Simulation summary

Calculations on the reaction Ru(cymene)(tmm)(g) + 14 HCOOH(g) → Ru(s) + 28 CO(g) + 24 H2(g) (cymene: p-cymene, tmm: trimethylenemethane) with ωB97M-V with measured sublimation enthalpies (remark: this method missed its lab check) yield a reaction enthalpy at 298 K of 22.13 eV.